1. Se vacancy with added O near the interface of amorphous Al2O3 on monolayer WSe2, interface 1, 1.6 Å deep in the monolayer WSe2: TASK (remark: one site in one model; a metastable level in HSE06; includes a wider rearrangement of the stack; an unsure charge correction; the same calculation in HSE06 missed its lab check) CTL (-1/-2) referenced to the VBM of single-layer WSe2 1.08 eV